We ran BLYP on the (112̄0) IrCo₄Ag₃ surface [P3m1] (film 5.3 angstroms in thickness) and found that its net magnetic moment is 0.93 μB/atom.
We ran LDA on VTe₄ [P4/nbm] and found that its net magnetic moment is 0.23 μB/atom.